Simulation summary

Q: What does GGA-PBEsol give for Ga4GeSb2Se (space group No. 121)?
A: The volume is 26.1 Å³/atom.

Task: estimate the GGA-PBEsol result for W3S8O (space group No. 65) (2 GPa).
Answer: volume 25.4 Å³/atom